Computed values

Within r2SCAN, Ca2BiSb2 (Immm, no. 71) (-2.4% biaxial strain in the (100) plane) is found to have a near-Fermi-level density of states (DOS, window half-width ≈ 0.2 eV) of 0.375 states/eV per atom, a strain-induced change in total energy of 7.865 meV per atom and a direction-averaged in-plane stress σ_ip (positive for tension) of -1.764 GPa.
Within LDA, Ru5Ir (P-62m, no. 189) (remark: doubtful) is found to have a near-Fermi-level density of states (DOS, window half-width ≈ 0.2 eV) of 0.727 states/eV per atom.
Ti2VC (P63/mmc, no. 194) was studied in r2SCAN, where its near-Fermi-level density of states (DOS, window half-width ≈ 0.2 eV) equals 1.007 states/eV per atom.
Within MS-B86bl, AuLi3 (Pm-3m, no. 221) is found to have a near-Fermi-level density of states (DOS, window half-width ≈ 0.2 eV) of 0.319 states/eV per atom.
Within optB88-vdW, IrRh (P-6m2, no. 187) is found to have a near-Fermi-level density of states (DOS, window half-width ≈ 0.2 eV) of 1.492 states/eV per atom and a Fermi-surface average of v_F of 4.125 10⁵ m/s.
Ti2PtN (R-3m) was studied in WC, where its near-Fermi-level density of states (DOS, window half-width ≈ 0.2 eV) equals 0.589 states/eV per atom and its Fermi-surface average of v_F equals 3.390 10⁵ m/s.
Within PBEsol, Hf2CO (P4/mmm, no. 123) is found to have a near-Fermi-level density of states (DOS, window half-width ≈ 0.2 eV) of 0.328 states/eV per atom, a Fermi-surface average of v_F of 8.064 10⁵ m/s, a modulus of rigidity (Hill average) of 138.7 GPa, a Hill-averaged Young's modulus of 350.8 GPa, a single-crystal elastic constant C11 of 414.0 GPa and a single-crystal elastic constant C12 of 235.2 GPa.
HfTiAl6 (P4/mmm, no. 123) was studied in r2SCAN, where its near-Fermi-level density of states (DOS, window half-width ≈ 0.2 eV) equals 0.520 states/eV per atom.
ZrGe2CuN (P4/mmm, no. 123) was studied in r2SCAN, where its near-Fermi-level density of states (DOS, window half-width ≈ 0.2 eV) equals 0.320 states/eV per atom.
Within AM05, HfV2C2 (R-3m, no. 166) is found to have a near-Fermi-level density of states (DOS, window half-width ≈ 0.2 eV) of 0.439 states/eV per atom.
Within r2SCAN+rVV10, LaRh2NiB (P4/mmm) is found to have a near-Fermi-level density of states (DOS, window half-width ≈ 0.2 eV) of 0.161 states/eV per atom.
Within HISS, PtLi2In (P4/mmm) is found to have a near-Fermi-level density of states (DOS, window half-width ≈ 0.2 eV) of 0.304 states/eV per atom and a Fermi-surface average of v_F of 9.183 10⁵ m/s.
Within TM, BaAg2Sn2 (I4/mmm, no. 139) (+1.5% biaxial strain in the (100) plane) is found to have a near-Fermi-level density of states (DOS, window half-width ≈ 0.2 eV) of 0.372 states/eV per atom, a strain-induced change in total energy of 3.772 meV per atom and a direction-averaged in-plane stress σ_ip (positive for tension) of 1.624 GPa.
Within r2SCAN+SOC, BaAg2As2 (I4/mmm, no. 139) is found to have a near-Fermi-level density of states (DOS, window half-width ≈ 0.2 eV) of 0.335 states/eV per atom.
Within LAK, Ti4IrCu3 (P4mm, no. 99) is found to have a near-Fermi-level density of states (DOS, window half-width ≈ 0.2 eV) of 0.660 states/eV per atom.
YNi2Al (P4/mmm) (on the lattice of ScNi2Al) was studied in mBEEF, where its near-Fermi-level density of states (DOS, window half-width ≈ 0.2 eV) equals 0.534 states/eV per atom and its Fermi-surface average of v_F equals 5.151 10⁵ m/s.
CaMg2Ga4 (I4/mmm, no. 139) was studied in PBEsol, where its near-Fermi-level density of states (DOS, window half-width ≈ 0.2 eV) equals 0.458 states/eV per atom.
Within r2SCAN, ZrTaAs2 (P-6m2, no. 187) is found to have a near-Fermi-level density of states (DOS, window half-width ≈ 0.2 eV) of 0.490 states/eV per atom.
AuLiCu2 (P4/mmm) was studied in HISS, where its near-Fermi-level density of states (DOS, window half-width ≈ 0.2 eV) equals 0.228 states/eV per atom, its Fermi-surface average of v_F equals 10.81 10⁵ m/s, its modulus of rigidity (Hill average) equals 35.91 GPa, its Hill-averaged Young's modulus equals 95.46 GPa, its single-crystal elastic constant C11 equals 115.6 GPa and its single-crystal elastic constant C12 equals 72.29 GPa.
Ir2InSn (P4/mmm, no. 123) was studied in r2SCAN, where its near-Fermi-level density of states (DOS, window half-width ≈ 0.2 eV) equals 0.262 states/eV per atom, its free-carrier plasma energy averaged over all directions equals 6.500 eV, its intraband plasma energy for polarisation parallel to the basal plane equals 5.415 eV, its c-axis Drude plasma frequency equals 8.254 eV, its ρ_0λ averaged over transport directions equals 11.75 10⁻¹⁶ Ω m² and its basal-plane ρλ equals 16.58 10⁻¹⁶ Ω m².
MgYSiGe2 (P3m1) (on the lattice of MgYGaGe2) was studied in PBEsol, where its near-Fermi-level density of states (DOS, window half-width ≈ 0.2 eV) equals 0.464 states/eV per atom, its free-carrier plasma energy averaged over all directions equals 4.605 eV, its intraband plasma energy for polarisation parallel to the basal plane equals 5.153 eV, its c-axis Drude plasma frequency equals 3.243 eV, its ρ_0λ averaged over transport directions equals 14.82 10⁻¹⁶ Ω m² and its basal-plane ρλ equals 12.40 10⁻¹⁶ Ω m².
Au6Cu (P4/mmm, no. 123) was studied in PBEsol, where its near-Fermi-level density of states (DOS, window half-width ≈ 0.2 eV) equals 0.283 states/eV per atom.
Within WC, ScAlGa (Cmcm, no. 63) (on the lattice of ScAlSi) is found to have a near-Fermi-level density of states (DOS, window half-width ≈ 0.2 eV) of 0.494 states/eV per atom.
FeRhCoSi (F-43m, no. 216) was studied in OFR2, where its near-Fermi-level density of states (DOS, window half-width ≈ 0.2 eV) equals 1.104 states/eV per atom, its Fermi-surface average of v_F equals 2.425 10⁵ m/s, its electron spin polarization in an energy window around E_F equals -67.14 % and its highest spin magnetic moment among all atomic sites equals 2.929 Bohr magnetons.
CuZn3Te4 (P-43m, no. 215) (+1% biaxial strain in the (110) plane) was studied in PBEsol, where its near-Fermi-level density of states (DOS, window half-width ≈ 0.2 eV) equals 0.473 states/eV per atom, its strain-induced change in total energy equals 1.176 meV per atom and its direction-averaged in-plane stress σ_ip (positive for tension) equals 0.713 GPa.
Within OFR2, MnAu2 (I4/mmm, no. 139) is found to have a near-Fermi-level density of states (DOS, window half-width ≈ 0.2 eV) of 0.298 states/eV per atom, an electron spin polarization in an energy window around E_F of -0.41 % and a highest spin magnetic moment among all atomic sites of 3.924 Bohr magnetons. In experiments on MnAu2 (I4/mmm), the ordered moment is 3 μB (CaC2 type, for Mn).
Sr2AgGa (Fm-3m, no. 225) was studied in revTPSS, where its near-Fermi-level density of states (DOS, window half-width ≈ 0.2 eV) equals 0.791 states/eV per atom and its Fermi-surface average of v_F equals 4.326 10⁵ m/s.
Nb3B4 (Immm, no. 71) (-2.4% biaxial strain in the (100) plane, other dimensions held) was studied in r2SCAN, where its near-Fermi-level density of states (DOS, window half-width ≈ 0.2 eV) equals 0.259 states/eV per atom, its strain-induced change in total energy equals 28.05 meV per atom and its direction-averaged in-plane stress σ_ip (positive for tension) equals -19.00 GPa.
Within rev-vdW-DF2, SiTe (Fm-3m) is found to have a near-Fermi-level density of states (DOS, window half-width ≈ 0.2 eV) of 0.144 states/eV per atom, a relative energy vs. the Cmc21 polymorph of 168.1 meV per atom and a Fermi-surface average of v_F of 6.227 10⁵ m/s.
LaCu2Zn2 (I4/mmm, no. 139) (+3% biaxial strain in the (110) plane) was studied in PBEsol, where its near-Fermi-level density of states (DOS, window half-width ≈ 0.2 eV) equals 0.609 states/eV per atom, its strain-induced change in total energy equals 4.679 meV per atom and its direction-averaged in-plane stress σ_ip (positive for tension) equals 1.644 GPa.
Within optB88-vdW, Pt3Ge2 (P-3m1) (remark: doubtful: the cells may differ in a second way, such as a distortion that only some of them made, so their differences needn't come from the stated change) is found to have a near-Fermi-level density of states (DOS, window half-width ≈ 0.2 eV) of 0.469 states/eV per atom.
CoIn4 (Pm-3m, no. 221) was studied in PBEsol, where its near-Fermi-level density of states (DOS, window half-width ≈ 0.2 eV) equals 0.451 states/eV per atom, its modulus of rigidity (Hill average) equals 23.31 GPa, its Hill-averaged Young's modulus equals 62.41 GPa, its single-crystal elastic constant C11 equals 152.2 GPa, its single-crystal elastic constant C12 equals 20.74 GPa and its single-crystal elastic constant C44 equals 9.59 GPa.